First-principles data

bare InP(110), etch step COF2(g) → COF (on 1 P) + F (on 1 In) (COF2 breaking its C-F bond), 1.47 nm² cell
functional: r²SCAN+rVV10
remark: the path starts from an adduct; the saddle covers only a later part of the step
ZPVE correction to the activation barrier from the adsorbed state: -0.03 eV

OH-terminated anatase TiO2(001) with 4.7 terminal OH groups per nm², reaction OH* + H2O2 → OOH* + H2O (surface group's replacement), 1.28 nm² surface cell
functional: r²SCAN+rVV10
difference in zero-point energy between the transition state and the adsorbed state: -0.09 eV
zero-point energy correction to the transition-state energy relative to the separated reactants: 0.01 eV
change in zero-point energy on adsorption, before reaction: 0.10 eV
change in zero-point energy from the separated reactants to the separated products: -0.02 eV